First-principles data

Formula & Space group & Case & Method & Remark & Result \\
\hline
AuCu3-type ThSn3 & Pm-3m, No. 221 & -3% isotropic strain within the (001) plane & rSCAN & doubtful & density of states within about 0.2 eV of the Fermi level 0.636 states/eV per atom; mean Fermi velocity 6.370 10⁵ m/s; energy relative to the unstrained cell 9.986 meV/atom \\
Zn5S2SeTe2 & R3m, No. 160 & - & Stillinger-Weber (force field) & - & lowest optical phonon at the zone centre (negative if imaginary) 42.68 cm⁻¹ \\
TaMo2C3 & P-6m2, No. 187 & -0.8% [0001] uniaxial strain & DFT-PBE & - & volume 11 Å³ per atom \\
Na3V6N11 & P4bm, No. 100 & +2.4% isotropic strain within the (100) plane & r2SCAN+D3(BJ) & - & computed smallest direct gap 1.387 eV \\
Be4SeTe3 & P-4m2, No. 115 & - & rVV10 & - & computed smallest direct gap 1.794 eV \\
CsNaNiF4 & I4mm, No. 107 & - & DFT-PBEsol & - & largest spin moment on one atom 1.705 μB \\
TaNbO5 & I4mm, No. 107 & - & DFT-PBE & doubtful: it includes the strain energy of another functional's geometry & energy of formation -2.7 eV per atom \\
Al4C2Ge & R3m, No. 160 & at 1.5 gigapascals & PET-OMAD-S (machine-learned potential) & - & volume 14 Å³ per atom \\
IrPtNi6Si8 & Pm & -2.4% biaxial strain in the (001) plane & optB88-vdW & - & density of states within about 0.4 eV of the Fermi level 0.288 states/eV per atom \\
CoNi3 & P63/mmc, No. 194 & - & DFT-PBEsol & - & volume 10 Å³ per atom \\
TiWO5 & Amm2 & - & PET-OMat-S (machine-learned potential) & - & lowest optical phonon at the zone centre (negative if imaginary) -367.8 cm⁻¹ \\
AgSbBr4 & P3m1, No. 156 & - & PBE+D3(BJ) & - & mean electron mass 2.17 electron masses \\
Cd2Zn2S3Te & P3m1 & - & LAK & doubtful: the gap is so narrow that the bands may be crossed or inverted & computed band gap 0.1 eV \\
InGaSe2 & P-3m1, No. 164 & +2.4% isotropic strain within the (0001) plane & PBE+D3(BJ) & without LO-TO splitting & top optical phonon 254 cm⁻¹ \\
FeCo3 & Pm-3m, No. 221 & - & WC & - & density of states within about 0.2 eV of the Fermi level 1.028 states/eV per atom; spin polarisation near the Fermi level -64.95 %; largest spin moment on one atom 2.556 μB; energy relative to the Cmmm structure -7.40 meV/atom \\
HfSi3O8 & Immm, No. 71 & - & DFT-PBE & - & density 5.835 g/cm³; mean distance to the nearest neighbour 1.818 Å; lattice constant a 5.724 Å; lattice constant b 6.090 Å; lattice constant c 6.379 Å; mean distance from the Hf site to its 6 nearest neighbours 2.027 Å \\
CdZnS2 & P3m1, No. 156 & - & HSE06@PBE & - & computed band gap 2.4 eV \\
La2NiZnS6 & R-3, No. 148 & - & DFT-PBE & - & volume 20 Å³ per atom \\
WMoAl10 & P312 & +0.5% uniaxial strain along [1-100] & DFT-PBE & - & mean transverse strain -0.101 % \\
NaN3 & C2/m & at 1.5 GPa & DFT-PBEsol & - & mean electron mass 1.02 electron masses \\
MgIn2S4 & Fd-3m & - & HSE03 & - & computed smallest direct gap 2.570 eV \\
MgOsP2 & R3m, No. 160 & - & revPBE & - & density of states within about 0.2 eV of the Fermi level 0.916 states/eV per atom; mean Fermi velocity 3.150 10⁵ m/s \\
SnGeSi4N8 & Pm, No. 6 & -2.4% [100] uniaxial strain & DFT-PBE & - & computed band gap 2.7 eV \\
NbV2Si6 & C222, No. 21 & - & DFT-PBE & - & energy of formation -0.5 eV per atom \\